According to r2SCAN+rVV10, Gd2IrO5 (C2/m, #12) (remark: the magnetic order is undecided) has a largest site-resolved magnetic moment of 6.86 Bohr magnetons, a saturation magnetization of 0.00 T, an absolute spin polarisation at the Fermi level of 0.00 % and a FM stabilisation energy against the most favourable competing order of -5 meV per magnetic atom. At the DFT (r2SCAN) level, Ta4Ge (P2) shows an atomic volume of 18 Å³/atom. At the r2SCAN+rVV10 level, SrIr2O5 (P42/mnm) (remark: the magnetic order is undecided) shows a total magnetic moment per atom of 0.2 μB/atom. At the DFT (r2SCAN) level, AgRuO3 (R-3, #148) shows a mass per unit volume of 6.72 g cm⁻³ and an atomisation energy per atom of 4.34 eV/atom. At the DFT (r2SCAN) level, a (102)-oriented Hf3Cr3Si3H2 surface (Pmmn, #59) shows a vacuum work function of 4.2 eV. At the DFT (r2SCAN) level, AlB (C2/m, #12) shows an atomic volume of 11 Å³/atom. According to DFT (r2SCAN), SrPtAs2O5 (P2_1/c, #14) has a mass per unit volume of 5.97 g cm⁻³, an E_hull (compound itself excluded from the hull) of 77 meV per atom and an atomisation energy per atom of 4.73 eV/atom. At the ab initio molecular dynamics (r2SCAN, at a learned potential's melting point) level, ZrZn11 (Pm-3m, #221) (temperature: melting, phases: both) shows a solid-phase volume V_s at the calculated T_m (AIMD) of 15.66 Å³/atom.